VW2NbS8 (space group No. 25)
functional: PBE+D3(BJ)
density of states within about 0.4 eV of the Fermi level: 0.308 states/eV per atom
spin polarisation near the Fermi level: -14.15 %

VSn4S9Se (space group P3m1), -1.2% biaxial strain in the (0001) plane
functional: LDA
density of states within about 0.4 eV of the Fermi level: 0.190 states/eV per atom
spin polarisation near the Fermi level: 63.50 %
largest spin moment on one atom: 1.063 μB

Hf3Zr2TiN6 (space group No. 12), uniaxially strained by +3.6% along [001], zero transverse strain
functional: PBE
density of states within about 0.4 eV of the Fermi level: 0.332 states/eV per atom

Sr2TiIrO6 (space group No. 87)
functional: PBE
remark: doubtful: the average over energy may be far from the value at the Fermi level itself, and can even change the other way
density of states within about 0.4 eV of the Fermi level: 0.357 states/eV per atom

PdNi2 (space group No. 139), spin-restricted
functional: PBE
remark: doubtful
density of states within about 0.4 eV of the Fermi level: 2.045 states/eV per atom

Ni5Cu3Al4 (space group No. 156), at a pressure of 15 GPa
functional: PBE
density of states within about 0.4 eV of the Fermi level: 0.454 states/eV per atom

Ni5CuSe6 (space group No. 148)
functional: RPBE
density of states within about 0.4 eV of the Fermi level: 0.698 states/eV per atom

Hf4Zr2CP5 (space group No. 8)
functional: AM05
density of states within about 0.4 eV of the Fermi level: 0.381 states/eV per atom

Ti3W2VN6 (space group No. 38), at a pressure of 6 GPa
functional: PBE
density of states within about 0.4 eV of the Fermi level: 0.415 states/eV per atom

ZrTa2C3 (space group C2/m), +2.25% biaxial strain in the (001) plane, other dimensions held
functional: PBEsol
density of states within about 0.4 eV of the Fermi level: 0.308 states/eV per atom
energy relative to the unstrained cell: 24.62 meV/atom
mean in-plane stress, positive in tension: 14.88 GPa

Ta2Nb2CuAgAl10 (space group No. 139), +3% biaxial strain parallel to (001), zero out-of-plane strain
functional: PBE
remark: doubtful: the average over energy may be far from the value at the Fermi level itself, and can even change the other way
density of states within about 0.4 eV of the Fermi level: 0.603 states/eV per atom

FePt2Ni9 (space group No. 123), ε_biax = +3% in the (110) plane
functional: LDA (VWN)
density of states within about 0.4 eV of the Fermi level: 1.354 states/eV per atom
spin polarisation near the Fermi level: -49.27 %
largest spin moment on one atom: 2.832 μB

scheelite-type KRuO4
functional: PBEsol
remark: doubtful: the average over energy may be far from the value at the Fermi level itself, and can even change the other way
density of states within about 0.4 eV of the Fermi level: 0.537 states/eV per atom
spin polarisation near the Fermi level: 54.93 %

MnS2 (space group No. 205)
functional: PBEsol
density of states within about 0.4 eV of the Fermi level: 0.636 states/eV per atom
spin polarisation near the Fermi level: -94.64 %
largest spin moment on one atom: 1.097 μB
experiment: MnS2 (pyrite, Pa-3): ordered moment 5 μB (for Mn)

HfZrTaN3 (space group P21/m)
functional: PBEsol
density of states within about 0.4 eV of the Fermi level: 0.347 states/eV per atom

PdAu (space group No. 166)
functional: PBE
remark: doubtful
density of states within about 0.4 eV of the Fermi level: 0.657 states/eV per atom